{"formula": "amorphous B38Si37Ca25 oxide", "xc": "r2SCAN", "remark": "a learned potential made the glass", "static k value": 5.830}
{"formula": "a-Si32.5Li1.7O65.8", "xc": "r2SCAN+rVV10", "remark": "a learned potential made the glass", "electronic dielectric constant": 2.16, "ε_static": 4.02}
{"formula": "a-Zn34.2Al12.6O53.2", "xc": "r2SCAN+rVV10", "remark": "a learned potential made the glass; this method failed its lab check; its conductivities tend to be low", "600 K thermal conductivity by the Allen-Feldman (AF) method [W/(m K)]": 0.852}
{"formula": "a-Si–Al–O–N (25.8 at.% Si, 13.3 at.% Al, 39.6 at.% O and 21.3 at.% N)", "xc": "r2SCAN+rVV10", "remark": "a learned potential made the glass", "average Born dynamical charge of aluminum [e]": 2.76, "average Born dynamical charge of nitrogen [e]": -2.16, "average Born dynamical charge of oxygen [e]": -1.85, "average Born dynamical charge of silicon [e]": 3.18}